DFT results

- Ca-Pd-Cu compound Ca2Pd5Cu5 (space group Pmmm): r²SCAN g(E_F) 0.32 per eV per atom
- Mg-Ir-Sn compound Mg5Ir4Sn (space group C2/m): r²SCAN g(E_F) 0.35 per eV per atom
- Y-Ru-Ga compound Y3Ru2Ga4 (space group C2/m): r²SCAN g(E_F) 0.44 per eV per atom
- Ba3SrPd2 (space group C2/m): r2SCAN+rVV10 g(E_F) 0.44 per eV per atom